| Compound | Space group | Method | Lattice constant a [Å] | Unit-cell edge length c [Å] | Crystallographic density D_x [g/cc] | Average nearest-neighbour interatomic distance [Å] |
|---|---|---|---|---|---|---|
| PbCaTe₂ | #123 | DFT (PBEsol) | 4.516 | 6.377 | 6.418 | 3.188 |